Cu4As (space group I4/m) by GGA-PBEsol => lowest ω_opt(Γ) (< 0 if imaginary) 117.4 cm-1
RbGaBr6 (rubidium gallium bromide) (space group #1) by r²SCAN (remark: doubtful) => hole eff. mass (directional harmonic avg.) 3.290 m_0